Calculated properties

cobalt hafnium silicide Co2HfSi2 (space group No. 139), [100], [001] shear strain component = +2.4% by r²SCAN => minimum optical phonon frequency ω_min at the Γ point (imaginary modes negative) 135.5 cm⁻¹